r2SCAN+U gives Ac2Pu2O7 (Fd-3m) a sizes of spin moments (with spin-orbit coupling, Pu) of 3.41 μB and a net spin moment (with spin-orbit coupling) of 7.68 μB per formula unit.